DFT results

According to ωB97M-V/SMD//B3LYP-D4 with 12 explicit outer waters, the aqueous deprotonation step [WO(O$_2$)$_2$(OH)(H$_2$O)]⁻ → [WO(O$_2$)$_2$(OH)$_2$]²⁻ + H⁺ (ligand, in any protonation state: peroxide) (remark: this method missed its lab check; the method's mean absolute error on like measurements is 1.6 log units) has an acidity constant pK_a at 25 °C of 11.2 and a Δ$_r$G° at 25 °C of 63.9 kJ/mol. According to r2SCAN-D4/SMD//B3LYP-D4 with 12 explicit outer waters, [Sb(C$_2$H$_3$O$_2$)(OH)$_2$(H$_2$O)] = [Sb(C$_2$H$_3$O$_2$)(OH)$_3$]⁻ + H⁺ in aqueous solution (ligand, in any protonation state: acetate) (remark: the same calculation in ωB97M-V/SMD missed its lab check; the method's mean absolute error on like measurements is 2.6 log units) has an acidity constant pK_a at 25 °C of 4.5. At the PBE0-D3(BJ)/SMD//B3LYP-D4 with 12 explicit outer waters level, the aqueous equilibrium [Ru(C6H6O7)(H2O)4]⁺ ⇌ [Ru(C6H5O7)(H2O)3] + H2O + H⁺ (ligand, in any protonation state: citrate) (remark: the same calculation in ωB97M-V/SMD missed its lab check; the method's mean absolute error on like measurements is 2.2 log units) shows an acidity constant pK_a at 25 °C of -2.6. At the ωB97M-V/C-PCM//B3LYP-D4 with no outer waters and a literature proton hydration energy level, [SiF(OH)$_3$](aq) + H$_2$O ⇌ [SiF(OH)$_4$]⁻(aq) + H⁺(aq) (remark: the same calculation in ωB97M-V/SMD missed its lab check) shows an acidity constant pK_a at 25 °C of 10.4. At the PBE0-D3(BJ)/SMD//B3LYP-D4 with 12 explicit outer waters level, H⁺ release on reaction of aqueous [Si(C$_2$H$_4$NO$_2$)(OH)$_4$]⁻ with H$_2$O to form [Si(C$_2$H$_4$NO$_2$)(OH)$_5$]²⁻ (ligand, in any protonation state: glycinate) (remark: the same calculation in ωB97M-V/SMD missed its lab check; the method's mean absolute error on like measurements is 2.2 log units) shows an acidity constant pK_a at 25 °C of 14.1. At the ωB97M-V/SMD//B3LYP-D4 with 12 explicit outer waters level, [Zn(SO$_4$)(H$_2$O)$_5$] = [Zn(SO$_4$)(OH)(H$_2$O)$_4$]⁻ + H⁺ in aqueous solution (ligand, in any protonation state: sulfate) (remark: this method missed its lab check; the method's mean absolute error on like measurements is 1.6 log units) shows an acidity constant pK_a at 25 °C of 7.8 and a Δ$_r$G° at 25 °C of 44.3 kJ/mol. According to r2SCAN-D4/SMD//B3LYP-D4 with no outer waters and a literature proton hydration energy, the aqueous equilibrium [Ag(OH)(H2O)] ⇌ [Ag(OH)2]⁻ + H⁺ (remark: the same calculation in ωB97M-V/SMD missed its lab check; the method's mean absolute error on like measurements is 4.0 log units) has an acidity constant pK_a at 25 °C of 11.2. At the r2SCAN-D4/SMD//B3LYP-D4 with 12 explicit outer waters level, the reaction [HfCl(OH)(H$_2$O)$_6$]²⁺ ⇌ [HfCl(OH)$_2$(H$_2$O)$_4$]⁺ + H$_2$O + H⁺ in aqueous solution (remark: the same calculation in ωB97M-V/SMD missed its lab check; the method's mean absolute error on like measurements is 2.6 log units) shows an acidity constant pK_a at 25 °C of -1.4. At the PBE0-D3(BJ)/SMD//B3LYP-D4 with 12 explicit outer waters level, the aqueous equilibrium [Ru(NH3)3(H2O)3]²⁺ ⇌ [Ru(NH3)3(OH)(H2O)2]⁺ + H⁺ (remark: the same calculation in ωB97M-V/SMD missed its lab check; the method's mean absolute error on like measurements is 2.2 log units) shows an acidity constant pK_a at 25 °C of 8.3. At the r2SCAN-D4/SMD//B3LYP-D4 with no outer waters and a literature proton hydration energy level, H⁺ release on reaction of aqueous [Ge(C$_2$H$_4$NO$_2$)(OH)$_4$]⁻ with H$_2$O to form [Ge(C$_2$H$_4$NO$_2$)(OH)$_5$]²⁻ (ligand, in any protonation state: glycinate) (remark: the same calculation in ωB97M-V/SMD missed its lab check; the method's mean absolute error on like measurements is 4.0 log units) shows an acidity constant pK_a at 25 °C of 19.0. At the DLPNO-CCSD(T)/CBS//B3LYP-D4 plus ωB97M-V/SMD solvation with no outer waters and a literature proton hydration energy level, the aqueous equilibrium [Al(C4H5O6)(H2O)4]²⁺ ⇌ [Al(C4H4O6)(H2O)4]⁺ + H⁺ (ligand, in any protonation state: L-tartrate) (remark: the same calculation in ωB97M-V/SMD missed its lab check; the method's mean absolute error on like measurements is 4.4 log units) shows an acidity constant pK_a at 25 °C of -4.2. At the ωB97M-V/C-PCM//B3LYP-D4 with no outer waters and a literature proton hydration energy level, [VOF$_3$(H$_2$O)$_2$] = [VOF$_3$(OH)(H$_2$O)]⁻ + H⁺ in aqueous solution (remark: the same calculation in ωB97M-V/SMD missed its lab check) shows an acidity constant pK_a at 25 °C of -1.4. According to ωB97M-V/SMD//B3LYP-D4 with no outer waters and a literature proton hydration energy, [MoO$_2$Cl$_2$(H$_2$O)$_2$] = [MoO$_2$Cl$_2$(OH)(H$_2$O)]⁻ + H⁺ in aqueous solution (remark: this method missed its lab check; the method's mean absolute error on like measurements is 4.1 log units) has an acidity constant pK_a at 25 °C of -1.6 and a Δ$_r$G° at 25 °C of -8.9 kJ/mol. According to PBE0-D3(BJ)/SMD//B3LYP-D4 with no outer waters and a literature proton hydration energy, the acid dissociation [Fe(C$_2$H$_3$O$_2$)(H$_2$O)$_5$]²⁺ ⇌ [Fe(C$_2$H$_3$O$_2$)(OH)(H$_2$O)$_4$]⁺ + H⁺ in water (ligand, in any protonation state: acetate) (remark: the same calculation in ωB97M-V/SMD missed its lab check; the method's mean absolute error on like measurements is 4.1 log units) has an acidity constant pK_a at 25 °C of -0.6. At the ωB97M-V/SMD//B3LYP-D4 with 12 explicit outer waters level, the ionization equilibrium [MnF(H$_2$O)$_5$]⁺ ⇌ H⁺ + [MnF(OH)(H$_2$O)$_4$] in aqueous media (remark: this method missed its lab check; the method's mean absolute error on like measurements is 1.6 log units) shows an acidity constant pK_a at 25 °C of 9.8 and a Δ$_r$G° at 25 °C of 55.7 kJ/mol. According to ωB97M-V/SMD//B3LYP-D4 with no outer waters and a literature proton hydration energy, the acid dissociation [VO(C$_6$H$_5$O$_2$)(OH)(H$_2$O)$_2$]⁺(aq) ⇌ [VO(C$_6$H$_5$O$_2$)(OH)$_2$](aq) + H$_2$O + H⁺(aq) (ligand, in any protonation state: catecholate) (remark: this method missed its lab check; the method's mean absolute error on like measurements is 4.1 log units) has an acidity constant pK_a at 25 °C of -8.2 and a Δ$_r$G° at 25 °C of -46.9 kJ/mol. According to r2SCAN-D4/SMD//B3LYP-D4 with no outer waters and a literature proton hydration energy, the aqueous equilibrium [Fe(C2H9N2)(OH)(H2O)4]³⁺ ⇌ [Fe(C2H8N2)(OH)(H2O)3]²⁺ + H2O + H⁺ (ligand, in any protonation state: ethylenediamine) (remark: the same calculation in ωB97M-V/SMD missed its lab check; the method's mean absolute error on like measurements is 4.0 log units) has an acidity constant pK_a at 25 °C of -1.4. At the r2SCAN-D4/SMD//B3LYP-D4 with 12 explicit outer waters level, the aqueous equilibrium [Zn(C6H5N3)(H2O)5]²⁺ ⇌ [Zn(C6H4N3)(H2O)5]⁺ + H⁺ (ligand, in any protonation state: benzotriazole) (remark: the same calculation in ωB97M-V/SMD missed its lab check; the method's mean absolute error on like measurements is 2.6 log units) shows an acidity constant pK_a at 25 °C of 1.8. According to ωB97M-V/SMD//B3LYP-D4 with 12 explicit outer waters, the acid dissociation [MnF(H$_2$O)$_5$]²⁺ ⇌ [MnF(OH)(H$_2$O)$_4$]⁺ + H⁺ in water (remark: this method missed its lab check; the method's mean absolute error on like measurements is 1.6 log units) has an acidity constant pK_a at 25 °C of -0.5 and a Δ$_r$G° at 25 °C of -2.6 kJ/mol. At the PBE0-D3(BJ)/SMD//B3LYP-D4 with no outer waters and a literature proton hydration energy level, the aqueous equilibrium [Cu(NH3)(H2O)4]²⁺ ⇌ [Cu(NH3)(OH)(H2O)3]⁺ + H⁺ (remark: the same calculation in ωB97M-V/SMD missed its lab check; the method's mean absolute error on like measurements is 4.1 log units) shows an acidity constant pK_a at 25 °C of 6.4. According to r2SCAN-D4/SMD//B3LYP-D4 with no outer waters and a literature proton hydration energy, the acid dissociation [Ru(C$_4$H$_4$O$_6$)(H$_2$O)$_4$]⁺(aq) ⇌ [Ru(C$_4$H$_3$O$_6$)(H$_2$O)$_3$](aq) + H$_2$O + H⁺(aq) (ligand, in any protonation state: L-tartrate) (remark: the same calculation in ωB97M-V/SMD missed its lab check; the method's mean absolute error on like measurements is 4.0 log units) has an acidity constant pK_a at 25 °C of -3.4. According to ωB97M-V/SMD//B3LYP-D4 with 12 explicit outer waters plus a DLPNO-CCSD(T) correction found without them, the aqueous-phase reaction C$_5$H$_2$F$_6$O$_2$ = C$_5$HF$_6$O$_2$⁻ + H⁺ (ligand, in any protonation state: hexafluoroacetylacetonate) (remark: the method's mean absolute error on like measurements is 1.0 log units) has an acidity constant pK_a at 25 °C of -1.2. At the PBE0-D3(BJ)/SMD//B3LYP-D4 with 12 explicit outer waters level, the aqueous equilibrium H3P2O7⁻ ⇌ H2P2O7²⁻ + H⁺ (ligand, in any protonation state: pyrophosphate) (remark: the method's mean absolute error on like measurements is 1.6 log units; a species often fell apart among outer waters) shows an acidity constant pK_a at 25 °C of 2.6. According to r2SCAN-D4/SMD//B3LYP-D4 with 12 explicit outer waters, [In(NH$_3$)(H$_2$O)$_5$]3+ = [In(NH$_3$)(OH)(H$_2$O)$_4$]2+ + H+ (aqueous) (remark: the same calculation in ωB97M-V/SMD missed its lab check; the method's mean absolute error on like measurements is 2.6 log units) has an acidity constant pK_a at 25 °C of 1.1.